{"compound": "orthorhombic Pb₃Sn₂Si₃", "space_group": "Amm2", "system": "(001) plane strained biaxially by +1.5%, remaining dimensions unchanged", "method": "r²SCAN", "remark": "doubtful: the k-mesh, or the interpolation on it, may be too coarse", "DOS near EF (about ±0.2 eV) [states/eV per atom]": 0.129}
{"compound": "orthorhombic MoW₂Ta₃", "space_group": "Cmmm", "system": "biaxially strained by -0.5% in the (100) plane", "method": "GGA-PBEsol", "mean atomic volume [Å^3/atom]": 16}
{"compound": "FeNi5", "space_group": "Pmmm", "method": "MACE-MPA-0 (machine-learned potential)", "mean atomic volume [Å^3/atom]": 11}
{"compound": "Zr2TiRh3", "space_group": "Immm", "system": "+1.5% uniaxial strain along [001]", "method": "r²SCAN", "length of lattice vector a [Å]": 3.177, "b-axis length [Å]": 4.314, "c lattice constant [Å]": 14.97, "D_calc [g/cm^3]": 8.726, "mean distance to the closest neighbouring atom [Å]": 2.661, "minimum distance from Ti to its nearest neighbors [Å]": 2.611}
{"compound": "hexagonal ZrK₂F₆", "space_group": "P6̄2m", "method": "r²SCAN", "frequency of the lowest Γ-point optical mode (negative values denote imaginary frequencies) [cm⁻¹]": 87.87}
{"compound": "La2Bi", "space_group": "I4/mmm", "method": "r²SCAN", "ΔEf [eV per atom]": -0.9}
{"compound": "orthorhombic CoC₄N₂H₄I₂", "space_group": "Cmmm", "method": "rVV10", "magnetic moment per atom [μB/atom]": 0.1}
{"compound": "trigonal BiSn₂Ag₆Co₃", "space_group": "P3m1", "method": "PET-OMat-S (machine-learned potential)", "arithmetic mean of the Voigt and Reuss shear moduli [GPa]": 15.30, "VRH-averaged elastic modulus E [GPa]": 43.24, "C11 [GPa]": 120.2, "C12 [GPa]": 93.04, "C13 [GPa]": 66.18, "C33 [GPa]": 84.31}
{"compound": "tetragonal HoSb₂O₄I", "space_group": "P4/mmm", "method": "HSE", "magnetic moment per atom [μB/atom]": 0.5}
{"compound": "KSeO4", "space_group": "P-1", "system": "+0.75% uniaxial strain along [100]", "method": "r²SCAN", "elastic strain energy [meV per atom]": -0.010, "σ_uniaxial (tensile > 0) [GPa]": 0.119}
{"compound": "hexagonal VTe₂", "space_group": "P6̄m2", "system": "ferromagnetic", "method": "r²SCAN+rVV10", "maximum spin magnetic moment on a single atom [Bohr magnetons]": 1.232}
{"compound": "Al4Te3S3", "space_group": "Cm", "method": "HSE", "calculated smallest direct gap [eV]": 3.311}
{"compound": "SnSi7C2", "space_group": "Cm", "method": "GGA-PBEsol", "DOS near EF (about ±0.2 eV) [states/eV per atom]": 0.063}
{"compound": "triclinic ordered MgSi₀.₅Ge₀.₅PAs", "space_group": "P1", "system": "P1 ordering, 50% unlike pairs", "method": "r²SCAN", "mean atomic volume [Å^3/atom]": 23}
{"compound": "triclinic C₄H₅Cl₃O₃", "space_group": "P1̄", "system": "at 6 GPa", "method": "r²SCAN+D3(BJ)", "average electron effective mass [m_e]": 2.08}
{"compound": "tetragonal Ni₄Nb", "space_group": "I4/m", "method": "r²SCAN", "C33 [GPa]": 295.1, "C44 [GPa]": 113.8, "ν_VRH": 0.346, "longitudinal wave velocity of the polycrystalline aggregate [km s⁻¹]": 5.968, "polycrystalline transverse sound velocity [km s⁻¹]": 2.893, "Debye temperature derived from elastic moduli [K]": 425.6}
{"compound": "V5Ga4", "space_group": "I4/mmm", "system": "on the lattice of V5Al4", "method": "r²SCAN", "mean distance to the closest neighbouring atom [Å]": 2.581, "mean distance between the gallium site and the 14 closest atoms [Å]": 2.852}
{"compound": "monoclinic SiO₂", "space_group": "Cc", "system": "shear strain of +3% between the [010] and [001] directions", "method": "Tersoff (force field)", "elastic strain energy [meV per atom]": 1.143, "shear component of the stress tensor [GPa]": 0.766}
{"compound": "MoF6", "space_group": "Pnma", "system": "-0.75% uniaxial strain along [001]", "method": "M05-2X", "calculated VBM–CBM gap [eV]": 9.6}
{"compound": "trigonal Sn₂Co₃Ni₆Pd", "space_group": "P3̄m1", "method": "PBEsol+DMFT", "highest long-lived on-site d-electron moment in the paramagnetic (PM) phase [Bohr magnetons]": 1.684, "largest unscreened (instantaneous) d-shell local moment [Bohr magnetons]": 1.880}
{"compound": "cubic CdBaNaSb", "space_group": "P4̄3m", "method": "WC", "remark": "doubtful: it includes the strain energy of another functional's geometry", "ΔEf [eV per atom]": -0.5}
{"compound": "rhombohedral B₅AlN₄P₂", "space_group": "R3", "method": "r²SCAN", "ΔEf [eV per atom]": -0.7}
{"compound": "monoclinic Ni₃Sb₄", "space_group": "C2/m", "system": "at 2.5 GPa", "method": "PET-OMat-S (machine-learned potential)", "mean atomic volume [Å^3/atom]": 18}
{"compound": "trigonal SiSb₄Se₇", "space_group": "P3̄m1", "method": "BEEF-vdW", "mean atomic volume [Å^3/atom]": 28}